{"formula": "aqueous-phase [Ce(SO4)(OH)(H2O)7]+", "case": "tricapped trigonal prismatic, singlet, ligand bound by 1 sulfuryl O; ligand, in any protonation state: sulfate", "xc": "B3LYP-D4/C-PCM with no outer waters", "bond length from Ce to the sulfuryl O of the ligand [Å]": 2.281, "Ce–OH bond length [Å]": 2.091, "d_min(Ce–OH2) [Å]": 2.492, "longest Ce–O(aqua) distance [Å]": 2.671}